First-principles data

orthorhombic Fe2CoNi3(010) (space group Cmmm, no. 65), d_slab = 5.2 Å
functional: r2SCAN
mean nearest-neighbour distance: 2.435 Å
film thickness t from the outermost nuclear positions: 3.432 Å
minimum interatomic distance: 2.422 Å

ZrTi2GeO8 (space group Cmm2), (010) surface, 9.9 Å film
functional: HSE06
mean nearest-neighbour distance: 1.882 Å
film thickness t from the outermost nuclear positions: 8.947 Å
minimum interatomic distance: 1.787 Å